[HSE06-D3(BJ)//r2SCAN+rVV10] CdF2 surface with (111) orientation, ligand transfer F* + BCl3 → Cl* + BFCl2, which hands Cl to a top Cd atom (originally bonded to 7 F), 1.50 nm² surface cell (remark: not checked against measurements): adsorption energy of the reactant in the initial state, negative when bound = -1.58 eV, ΔE_rxn (separated reactants → separated products) = -1.45 eV, ΔE_rxn (separated reactants → adsorbed products, before desorption) = -1.73 eV, E_des of the gaseous product = 0.28 eV
[r2SCAN+rVV10] EtOH adsorbed on GaN(10-10), with one NH2 on each top Ga and one H on each top N, molecular adsorption, coverage 1.01 nm⁻²: shortest H-bond distance r(H···N), adsorbate O-H donor = 1.67 Å, largest change in O-H bond length on adsorption = 0.056 Å
[r2SCAN+rVV10] V_O defect in the interface region of a-Al2O3 on a-SiO2, 6.1 Å into the amorphous SiO2 from interface 1, total charge 0, reaction: among the atoms of Si-Si + HF, a step that breaks F-H and forms Si-H and Si-F (remark: one path at one site in one model; may include a change elsewhere in the stack; the reactants have a lower arrangement; not checked against measurements): relative energy of the initial state (zero: separated neutral site and HF gas molecule) = -0.37 eV
[RPBE on r2SCAN geometries] Ni2Al3 (P-3m1), Pd substitutional on Ni (PdNi) (remark: not checked against measurements): defect formation energy of dissolved Pd, chemical potentials fixed by bulk Pd and bulk Ni = -0.20 eV
[HSE06] V_In near the interface of Al2O3 with cation-terminated In0.5Ga0.5As(001), 9.3 Å into the In0.5Ga0.5As from interface 2, the lower cation-terminated (001) face of In0.5Ga0.5As against Al2O3, at a site bonded to 4 As (remark: one site in one model; the defect moves or rebonds away from this site): integrated spin density in charge state 0 = 1 μB, d_min(As–As) across the vacancy, q = 0 = 2.48 Å, largest atomic Hirshfeld spin population, on Ga, charge state 0 = 0.21 μB
[r2SCAN] Pt (Fm-3m), Os on Pt's site at the top of the slip by 1/6[11-2] on (111): osmium Bader net charge at the nearest site to the fault plane = 0.52 e, d_min(Os–X) at the site nearest the fault plane, X = any neighboring atom = 2.736 Å, Bader charge of Os far from the fault = 0.53 e, nearest-neighbor distance of Os far from the fault = 2.742 Å, ΔV_rel at a site remote from the fault plane = -1.4 Å^3
[HSE06-D3(BJ)//r2SCAN+rVV10] SrO-terminated tetragonal SrTiO3(001), hydroxylated with 3.3 μ2-OH (Sr–OH–Sr) and 3.3 lattice OH nm⁻², etch step *Ti + *OH + HF(g) + HF(g) → *Ti-F + HF(g) + H2O(g) (HF turning OH into H2O, with a second HF as the proton's relay, with its F going to Ti), 1.21 nm² surface cell (remark: not checked against measurements; the surface is metastable, as it has a lower form): ΔE_rxn (separated reactants → separated products) = -0.22 eV
[r2SCAN] monoclinic HfO2 (P21/c), Si on Hf's site next to W on Hf's site, charge +2 (remark: such values missed their lab check, which had only other elements): Hf 4f initial-state CLS (binding-energy scale, perfect-crystal reference) of one atom at a distance of 3.0 Å from the defect centre = 0.66 eV, Hf 4f initial-state CLS (binding-energy scale, perfect-crystal reference) of one atom at a distance of 4.5 Å from the defect centre = 0.66 eV, Hf 4f initial-state CLS (binding-energy scale, perfect-crystal reference) of one atom at a distance of 4.6 Å from the defect centre = 0.29 eV
[r2SCAN+rVV10] m-HfO2 (space group P21/c) with substitutional Al at 6.25% of cation sites and H at 3.12% of anion sites, stress-free, Hf30Al2O62H2 SQS supercell, one configuration (remark: not checked against measurements): energy above the polar orthorhombic phase (Pca2_1) = -31.5 meV per formula unit
[r2SCAN+rVV10] C(100)-(2×1) diamond surface bearing two H per surface dimer, one on each atom, etch step (*C)2(*CH)CH + HF(g) → (*C)2(*CH)CF + H2(g) (HF replacing H), 1.01 nm² surface cell: zero-point energy term ΔZPE in the reaction barrier from the adsorbed state = -0.23 eV, ZPE correction to the transition-state energy relative to the separated reactants = -0.21 eV, zero-point energy term in the adsorption energy of the pre-reaction complex = 0.02 eV, ZPE correction to the reaction energy (separated reactants → separated products) = -0.22 eV
[PBEsol on r2SCAN geometries] α-quartz SiO2(0001) with 9.7 geminal silanols per nm², after 6.3 exchanges per nm² of OH for Cl, one impact of a neutral 50 eV Ar atom, incident along the normal, on a line that passes 1.52 Å from Cl 0.7 Å above the top and 1.33 Å from O 2.2 Å below the top, slab at 0 K (remark: not checked against measurements; one trajectory, not a mean): ΔE_final of the relaxed Ar-holding slab and everything that left it, at rest, relative to the untouched slab plus free Ar = 3.48 eV
[r2SCAN+rVV10] bare α-Al2O3(1-102), C atom (in C2H3O2; bonded to 2 O and C) of reacted acetic acid (split into C2H3O2 (on Al) and H (on O)), coverage 0.82 per nm² (remark: other products may be lower): d_min(C–O) = 1.26 Å, largest bond length d(C–O) = 1.28 Å, bond length d(C-C) = 1.49 Å, height above the topmost non-hydrogen atom of the adsorbate-free surface = 2.0 Å
[r2SCAN+rVV10] HfN (100) surface, bare before adsorption, with 4.9 × 10¹⁴ F atoms/cm² adsorbed, removal of one surface atom as HfF(g), 0.81 nm² surface cell (remark: not checked against measurements; an upper bound; r2SCAN+rVV10's magnetism here may be an artefact): E_removal (easiest site found, any ligands from the surface) = 7.84 eV
[ωB97M-V/C-PCM//B3LYP-D4] Si–O bond cleavage by H2O in the hafnium silicate cluster SiF3-OHf(OH)3 in aqueous solution, 3 additional explicit water molecules, pure water, associative mechanism (remark: this method missed its lab check; the metal has fewer neighbors than in many solids, so may react far more easily than its film; the metal may hold too few waters; forms with a further bridge, which can be much lower, were left out): ΔG‡(25 °C, largest rise from reactants or any earlier minimum) = 50.5 kJ mol⁻¹, base-10 logarithm of the per-bond Eyring rate (s⁻¹) in neat water at 25 °C = 4.0
[r2SCAN] amorphous In-Ga-Zn oxide (In:Ga:Zn = 5:1:3), H atom (of a hydroxyl; nearest O at 0.985 and 2.30 Å; its O has In at 2.19 Å (which has 6 O), In at 2.32 Å (5 O), In at 2.41 Å (6 O); H at 1.59 Å) at two interstitial H from a split H2 (charge 0; as one H on metal and a hydroxyl; the metals nearest to either H are Zn at 1.7 Å, Zn at 2.0 Å, In at 2.5 Å, In at 2.6 Å and In at 2.6 Å) (remark: such values missed their lab check, which had only other elements; a learned potential made the glass): ²H quadrupole coupling C_Q (eQV_zz/h) = 0.239 MHz, quadrupolar asymmetry parameter ηQ = 0.04
[r2SCAN] one additional S atom incorporated in an amorphous TiSi matrix, model-averaged, half filling of the ground-state site, ideal triplet S2 gas (remark: not checked against measurements; a site's energy may be too low, if the glass itself settled; a most stable site has a host atom moved to another place, and a lower one may have been missed; a learned potential made the glass): log₁₀(P_gas/1 bar) at T = 25 °C = -63.8, log₁₀(P_gas/1 bar) at T = 100 °C = -49.0, log₁₀(P_gas/1 bar) at T = 400 °C = -22.8